{"compound": "reaction Ta(N(CH3)2)5* → Ta(CH3NCH2)(N(CH3)2)4* + H* on Si-terminated TaSi2(10-12)", "method": "r²SCAN+rVV10//rev-vdW-DF2", "remark": "the same calculation in rev-vdW-DF2 missed its lab check; the barrier may be too low, as DFT didn't follow the whole path", "activation energy from the adsorbed reactant [eV]": 0.34, "transition-state energy relative to the gas-phase reactant [eV]": -0.68}
{"compound": "cyclo[C(CC)CHCHCHCHCH]* → cyclo[C(CC)CCHCHCHCH]* + H* on Ru(10-15)", "method": "rev-vdW-DF2", "remark": "this method missed its lab check", "activation energy from the adsorbed reactant [eV]": 0.72}
{"compound": "the reaction CCCC* → CCC* + C* on Mo(321)", "method": "optB88-vdW//rev-vdW-DF2", "remark": "the same calculation in rev-vdW-DF2 missed its lab check; the saddle has no imaginary mode on a rigid slab", "activation energy from the adsorbed reactant [eV]": 0.94}
{"compound": "cyclo[CH(O)CHCH2CHCHCH]* → cyclo[CCH(O)CHCHCHCH2]* + H* on Rh(211)", "method": "rev-vdW-DF2", "remark": "this method missed its lab check", "activation energy from the adsorbed reactant [eV]": 0.44}
{"compound": "CH3NH* dissociation to CH2NH* + H* on the CoAl(110) surface exposing both Al and Co", "method": "r²SCAN+rVV10//rev-vdW-DF2", "remark": "the same calculation in rev-vdW-DF2 missed its lab check; the slab's lower magnetic state isn't used", "activation energy from the adsorbed reactant [eV]": 0.40}
{"compound": "the reaction SiHOH* → OH* + SiH* on Si-terminated Mo3Si(110)", "method": "rev-vdW-DF2", "remark": "this method missed its lab check", "activation energy from the adsorbed reactant [eV]": 0.48}
{"compound": "surface reaction CH3CH(CH3)OH_ads → CH3C(CH3)OH_ads + H_ads on single-crystal Ni(111)", "method": "rev-vdW-DF2", "remark": "this method missed its lab check", "activation energy from the adsorbed reactant [eV]": 0.91, "transition-state energy relative to the gas-phase reactant [eV]": 0.19}
{"compound": "CH3CC* → CH2CC* + H* on the Al-terminated θ-CuAl2(001) surface", "method": "r²SCAN+rVV10//rev-vdW-DF2", "remark": "the same calculation in rev-vdW-DF2 missed its lab check; the surface itself rearranges", "activation energy from the adsorbed reactant [eV]": 1.21}
{"compound": "reaction Ru(acac)(CO)* → Ru(acac)* + CO* on Ru/Si-terminated CsCl-type RuSi(110)", "system": "acac: acetylacetonate", "method": "rev-vdW-DF2", "remark": "this method missed its lab check", "activation energy from the adsorbed reactant [eV]": 0.90}
{"compound": "the reaction CH3CO* → CH2CO* + H* on Ir(111)", "method": "optB88-vdW//rev-vdW-DF2", "remark": "the same calculation in rev-vdW-DF2 missed its lab check", "activation energy from the adsorbed reactant [eV]": 1.08}
{"compound": "SiIN(CH3)2* → SiN(CH3)2* + I* on the Si-terminated (10-11) surface of hexagonal MoSi2", "method": "r²SCAN+rVV10//rev-vdW-DF2", "remark": "the same calculation in rev-vdW-DF2 missed its lab check; the saddle has no imaginary mode on a rigid slab", "activation energy from the adsorbed reactant [eV]": 0.51}
{"compound": "elementary step CH3C(CH2)CH2* → CH3C(CH)CH2* + H* on the N-terminated (10-11) surface of ε-phase TaN", "method": "r²SCAN+rVV10//rev-vdW-DF2", "remark": "the same calculation in rev-vdW-DF2 missed its lab check", "activation energy from the adsorbed reactant [eV]": 0.86}
{"compound": "the reaction CCHCHC* → CHCHC* + C* on Si-terminated C54-TiSi2(111)", "method": "rev-vdW-DF2", "remark": "this method missed its lab check; the surface itself rearranges; a much lower path may exist", "activation energy from the adsorbed reactant [eV]": 1.17}
{"compound": "surface reaction Ni(CO)2_ads → Ni(CO)_ads + CO_ads on NiSi2(111), Si termination", "method": "RPBE//rev-vdW-DF2", "activation energy from the adsorbed reactant [eV]": 0.74}
{"compound": "the reaction Al(C2H5)2F* → Al(C2H5)2* + F* on Al-terminated RuAl(100)", "method": "r²SCAN+rVV10//rev-vdW-DF2", "remark": "the same calculation in rev-vdW-DF2 missed its lab check", "activation energy from the adsorbed reactant [eV]": 1.20, "transition-state energy relative to the gas-phase reactant [eV]": -1.16}
{"compound": "*C2H2 → *CHC + *H on CoSi2(111) (Si-terminated)", "method": "optB88-vdW//rev-vdW-DF2", "remark": "the same calculation in rev-vdW-DF2 missed its lab check", "activation energy from the adsorbed reactant [eV]": 1.74, "transition-state energy relative to the gas-phase reactant [eV]": -0.66}